Task: estimate the r2SCAN+rVV10 result for MoSi2-type Cr2Al (uniaxially strained by +1.5% along [001], zero transverse strain).
Answer: computed band gap 0.00 eV

Q: What does BEEF-vdW give for In5SnSb2AsTe (space group P1, triclinic)?
A: The computed band gap is 0.00 eV.

Q: What does LDA give for Ge3Si (space group P21/m, monoclinic) (ε_biax = -1% in the (001) plane)?
A: The computed band gap is 0.00 eV.

Task: estimate the DD-r2SCANH result for C14H14Cl2N2O4Pt (space group C2/c, monoclinic) (at 3 gigapascals).
Answer: computed band gap 4.64 eV

Task: estimate the HSE result for Pb3ZnTe4 (space group R-3m, rhombohedral) (at the lattice parameters of Pb3CdTe4).
Answer: computed band gap 0.42 eV

Task: estimate the HSE result for TiPdTe4 (space group Cm).
Answer: computed band gap 0.00 eV

Task: estimate the r²SCAN result for CaBiF6 (space group R-3, rhombohedral).
Answer: computed band gap 0.00 eV

Q: What does HSE give for SnBrI (space group Pnma, orthorhombic) (ε_biax = +1% in the (001) plane)?
A: The computed band gap is 3.01 eV.

Q: What does GGA-PBEsol give for Co3NiGa2 (space group P-3m1, trigonal)?
A: The computed band gap is 0.00 eV.

Q: What does revM06 give for Al2Te2ClBr (space group Cm, monoclinic)?
A: The computed band gap is 4.45 eV.

Q: What does B3PW91 give for Sc2ZnGeO5 (space group P3m1, trigonal)?
A: The computed band gap is 3.22 eV.

Task: estimate the HSE result for Pb2AgCuS2F2 (space group P-4m2, tetragonal).
Answer: computed band gap 2.14 eV

Q: What does evGW0@r2SCAN give for HgSb2SeSCl2 (space group Cm) (-2% biaxial strain in the (100) plane)?
A: The computed band gap is 2.11 eV.

Task: estimate the HSE result for Nb6FeRh (space group Pm-3, cubic).
Answer: computed band gap 0.00 eV

Q: What does r2SCAN+rVV10 give for PdAuAl2 (space group P-3m1, trigonal)?
A: The computed band gap is 0.00 eV.

Q: What does LDA give for Ni2CoAl3 (space group P4/mmm, tetragonal)?
A: The computed band gap is 0.00 eV.